When Ge2HfO8Zr (I-4m2) is calculated with SevenNet-0 (machine-learned potential) (remark: without LO-TO splitting), the maximum zone-center phonon frequency (no LO-TO splitting) is 847 cm⁻¹. When SeTeTi (P3m1) (on the lattice of PdTeSe) is calculated with LDA (remark: doubtful), the density of states within about 0.2 eV of the Fermi energy is 0.583 states/eV per atom. We ran HSE06@PBE on tungsten molybdenum sulfide (WMo3S8) (Pmm2) (+1% biaxial strain in the (010) plane) and found that its calculated electronic band gap is 1.28 eV. We ran PBE+D3 on Al2AsSb (P-4m2) and found that its vt (polycrystal) is 2.935 km s⁻¹ and its Debye temperature from elastic constants is 326.7 K. We ran PBE on the Ta-V-Mn compound Ta2VMn (P2/m) (-2% biaxial strain in the (001) plane) and found that its d_max from Mn to its first coordination shell is 3.206 Å and its lattice strain perpendicular to the (001) planes is 2.491 %. We ran r²SCAN on LiReO4 (Fd-3m) and found that its directionally averaged hole effective mass (harmonic mean) is 2.611 m_e, its Hill shear modulus is 11.88 GPa, its VRH-averaged elastic modulus E is 32.51 GPa, its Poisson's ratio (Hill) is 0.368 and its longitudinal wave speed cL in a polycrystal is 3.301 km s⁻¹. We ran PBEsol on Ca3SeTe2 (P-6m2) and found that its electron effective mass m* is 0.46 m_e. When LuBiAl2O6 (P4/mmm) is calculated with MACE-MPA-0 (machine-learned potential), the heat of formation is -2.72 eV/atom.